Calculated properties

Sn$_{2}$CuIn (P4/mmm); PBEsol (remark: without LO-TO splitting); highest Γ-point phonon frequency 136 cm^-1
TaCu (Pmmn); PET-MAD-S 1.6 (machine-learned potential) (remark: doubtful: it relaxed to a cell whose proportions differ from the given one's by over 8%; without LO-TO splitting); highest Γ-point phonon frequency 202 cm^-1
ordered Ge$_{0.25}$Si$_{0.75}$O$_{2}$ (P2/m); PBEsol (remark: without LO-TO splitting); highest Γ-point phonon frequency 944 cm^-1
PbMoF6 (R-3m), on the lattice of BaMoF6; r²SCAN (remark: doubtful: the run may have ended in a false, metastable or unconverged electronic or spin state; without LO-TO splitting); highest Γ-point phonon frequency 577 cm^-1